Simulation summary

SrPbTi2O6 [Amm2] | DFT-r2SCAN (remark: doubtful) | mean nearest-neighbour (NN) spacing 2.012 angstrom